Simulation summary

ZnS (F$\bar{4}$3m, No. 216), in tension along [100], other stresses relaxed by DFT-r2SCAN (remark: past the first instability in r2SCAN) -> d$_{min}$(Zn–S) at peak stress (neighbor pairs of the unstrained lattice) 2.67 Å, max. Zn-S interatomic distance at max. stress (zero-strain neighbor list) 2.67 Å